amorphous In-Ga-Zn oxide (In:Ga:Zn = 1:3:6), O atom (bonded to 1 Ga and 3 Zn; 3.21 Å from the defect) at interstitial H (charge -1; as H on metal; nearest metals Zn at 1.7 Å, Zn at 1.7 Å, Ga at 2.6 Å, Zn at 2.7 Å and Ga at 3.0 Å)
functional: LAK on r2SCAN geometries
remark: such values missed their lab check; a learned potential made the glass; usually not the lowest form at this charge
quadrupole coupling C_Q of ¹⁷O: 2.43 MHz

W(NtBu)2(NMe2)2 adsorbed on bare TiN(100), intact molecule, surface coverage 0.56 nm^-2
functional: rev-vdW-DF2
remark: the same calculation in r2SCAN+rVV10 missed its lab check
adsorption energy (negative if bound): -2.67 eV

reaction tmeda* → CH3N(CH2)CH2CH2N(CH3)CH3* + H* on Ni/Si-terminated NiSi(111), tmeda: tetramethylethylenediamine
functional: harmonic transition-state theory on RPBE//rev-vdW-DF2
log10 of the forward rate constant in s⁻¹ (200 °C): 2.8
log10 of the forward rate constant in s⁻¹ (300 °C): 4.8
log10 of the forward rate constant in s⁻¹ (400 °C): 6.2
log10 of the backward rate constant in s⁻¹ (300 °C, per site at unit coverages): 2.5
log10 of the reaction probability per collision from the gas (300 °C): -16.2

amorphous In-Ga-Zn-O (In:Ga:Zn = 1:2:1), O atom (bonded to 1 In and 2 Ga; 3.34 Å from the defect) at an O vacancy holding one H (charge +1; as H on metal; the missing O was bonded to 3 Ga; nearest metals Ga at 1.7 Å, Ga at 2.7 Å, Zn at 3.2 Å, Ga at 3.3 Å and Zn at 3.5 Å)
functional: r2SCAN
remark: such values missed their lab check; a learned potential made the glass
quadrupole coupling C_Q of ¹⁷O: 4.72 MHz
field-gradient asymmetry η: 0.17

gas-phase reaction Ru(acac)3 → Ru(acac)2 + acac, acac: acetylacetonato
functional: PBE0-D3(BJ)
remark: not checked against measurements
bond dissociation enthalpy at 298 K: 303.6 kJ/mol
reaction entropy at 298 K and 1 bar: 223 J/(mol K)

Pd5InP (P4/mmm), r2SCAN structure
functional: r2SCAN + SOC + Boltzmann transport with a constant mean free path
remark: not checked against measurements
transverse orbital magnetoresistance Δρ/ρ (averaged over three axes, with field times mean free path at 100 T nm): 1.0 %
transverse orbital magnetoresistance Δρ/ρ (averaged over three axes, with field times mean free path at 1000 T nm): 39 %
longitudinal orbital magnetoresistance Δρ/ρ (averaged over three axes, with field times mean free path at 100 T nm): 0.24 %
longitudinal orbital magnetoresistance Δρ/ρ (averaged over three axes, with field times mean free path at 1000 T nm): 9.6 %

Al/Rh-terminated RhAl(110) with one Rh atom 4.3 Å below the surface replaced by Zn
functional: rev-vdW-DF2
remark: this method missed its lab check on pure metals
substitution energy (Zn taken from solid Zn, Rh returned to solid Rh): 2.58 eV

hafnium disilicide (Cmcm), off-center O on Si's site, Si (4c), 1NN: Si, 2.58 Å
functional: r2SCAN
relaxation volume (216-site supercell): 1.1 Å³
distance from the defect atom to the nearest Si atom: 1.68 Å
displacement of the O defect atom from the center of its site: 1.01 Å
Bader charge of the O defect atom: -1.53 e

amorphous In-Ga-Zn-O (In:Ga:Zn = 5:1:6), Zn atom (bonded to 4 O at 1.89 to 2.12 Å), defect-free quenched configuration #3
functional: LAK on r2SCAN geometries
remark: such values missed their lab check; a learned potential made the glass
quadrupole coupling C_Q of ⁶⁷Zn: 28.0 MHz

coupled transfer of 2 e⁻ and 2 H⁺ to the [SbCl(OH)<sub>5</sub>]⁻ anion in water to form [SbCl(OH)<sub>3</sub>]⁻ plus 2 H<sub>2</sub>O
functional: r2SCAN-D4/SMD//B3LYP-D4 with 12 explicit outer waters
remark: the method's mean absolute error on like measurements is 0.30 V
standard reduction potential vs SHE: 0.50 V

a-In-Zn-O (cation ratio In:Zn = 2:1), O vacancy (charge +1; the missing O was bonded to 4 In; nearest metals In at 2.0 Å, In at 2.3 Å, In at 2.4 Å, In at 2.8 Å and Zn at 3.7 Å)
functional: HSE06
remark: not checked against measurements; a learned potential made the glass; the structure isn't a minimum in HSE06; it may ionize in a larger cell
energy relative to the mean of the two neighbouring charge states (positive if this form is never stable): 0.30 eV

OH-terminated amorphous HfO<sub>2</sub> (6.7 OH nm⁻²), reaction O-H* + Hf(OtBu)4 → O-Hf(OtBu)3* + tBuOH (Hf(OtBu)4 = tetrakis(tert-butoxo)hafnium) at a full inhibitor layer of butylphosphonic acid (bound by BuPO3H2 + OH* → PC4H10O3* + H2O; 3.3 per nm²), less one molecule per cell,, slab cell with a surface area of 1.19 nm²
functional: ωB97M-V//r2SCAN+rVV10
remark: not checked against measurements; a surface atom is drawn up, over an unknown barrier; one patch of a glass that a learned potential made
reaction energy (from the separated reactants to the adsorbed products): -0.96 eV

polar orthorhombic zirconia, argon at an interstitial site
functional: HSE06
distance from the Ar atom to its nearest neighbour, Zr (charge +4): 2.49 Å
distance from the Ar atom to its nearest neighbour, O (charge 0): 2.42 Å
distance from the Ar atom to its nearest neighbour, O (charge -1): 2.43 Å
distance from the Ar atom to its nearest neighbour, O (charge -2): 2.41 Å

Ge(NH<sub>2</sub>)<sub>3</sub>⁺ + Cl + 2e⁻ channel in electron ionization of gaseous GeCl(NH<sub>2</sub>)<sub>3</sub>
functional: B2GP-PLYP-D3(BJ)//ωB97X-D3(BJ)
remark: not checked against measurements
thermochemical threshold energy at 0 K: 10.25 eV

amorphous InGaZn<sub>4</sub>O<sub>7</sub> capped with amorphous Al<sub>2</sub>O<sub>3</sub>, Al atom (bonded to 3 O at 1.72 to 1.77 Å and 1 F at 1.84 Å; bonded to the added F; 0.4 Å into the amorphous InGaZn4O7 from the interface) at an O vacancy with added 2 F (charge 0; 0.9 Å into the amorphous Al2O3 from the interface) in a stack
functional: r2SCAN ΔSCF on HSE06 geometries
remark: atoms' shifts narrowly missed their lab check; one small model of the interface; the frozen core made Al's shifts 12% off in test molecules
core-level Al 2p binding-energy shift (relative to the same atom without the defect): 0.78 eV

hexagonal wurtzite AlN(0001) slab between the Co-terminated (001) surfaces of two CoAl electrodes shorted together, thickness = 8 cation planes, misfit strain applied to the CsCl-type CoAl electrodes, abrupt interfaces and a single domain assumed
functional: LDA on r2SCAN+rVV10 geometries
remark: the same calculation in HSE06 missed its lab check
electron barrier (interface that the polarization points away from): 2.75 eV
electron barrier (interface that the polarization points toward): 2.22 eV
hole barrier (interface that the polarization points away from): 1.56 eV
hole barrier (interface that the polarization points toward): 2.08 eV